Computed values

Calculations on LaLiTe₂ (space group R3̄m, No. 166) with rev-vdW-DF2 yield a calculated bandgap energy of 1.05 eV.
Calculations on Ga₂InS₂Se (space group Cm, No. 8) with r2SCAN+rVV10+SOC yield a calculated bandgap energy of 1.65 eV.
Calculations on Bi₂YLu (space group C2/m, No. 12) with HISS yield a calculated bandgap energy of 0.00 eV.
With GAM, we obtain for AlVO₄ (aluminum vanadate) (space group Cmcm, No. 63) (lattice parameters set to ScVO₄ values) a calculated bandgap energy of 2.55 eV.
With HISS, we obtain for Sn₂PtEuSi (space group I4mm, No. 107) a calculated bandgap energy of 0.00 eV.
Calculations on Mn₂ZrAs₂ (space group I4/mmm, No. 139) with HSE06 yield a calculated bandgap energy of 0.00 eV.
With optB88-vdW, we obtain for TeSe2 (space group C2/m) a calculated bandgap energy of 0.25 eV.
With HSE03, we obtain for Si3C (space group R3m) (at 5 GPa) a calculated bandgap energy of 0.00 eV.